Computed values

[HSE06] amorphous Al0.35Mg0.29Ta0.24Si0.12O1.655 (remark: a learned potential made the glass): calculated gap with tail states = 5.15 eV
[HSE06] amorphous tantalum silicon lanthanum oxynitride (Si/(Ta+Si+La) = 0.35, La/(Ta+Si+La) = 0.2, N/(N+O) = 0.3) (remark: a learned potential made the glass): calculated gap with tail states = 3.57 eV
[HSE06] amorphous Si0.7La0.3O1.85 (remark: a learned potential made the glass): calculated gap with tail states = 5.97 eV
[r2SCAN] amorphous Si0.445Al0.405Y0.15O1.723 (remark: a learned potential made the glass): calculated gap with tail states = 4.45 eV
[HSE06] amorphous Y0.36Si0.35Al0.29O1.675 (remark: a learned potential made the glass): calculated gap with tail states = 5.68 eV
[HSE06] amorphous Si0.37La0.36Al0.2Ta0.07O1.755 (remark: a learned potential made the glass): calculated gap with tail states = 5.52 eV
[r2SCAN] amorphous silicon lanthanum aluminum oxynitride (La/(Si+La+Al) = 0.36, Al/(Si+La+Al) = 0.22, N/(N+O) = 0.2) (remark: a learned potential made the glass): calculated gap with tail states = 3.59 eV
[HSE06] amorphous Ta0.45Si0.35La0.2O2.125 (remark: a learned potential made the glass): calculated gap with tail states = 4.95 eV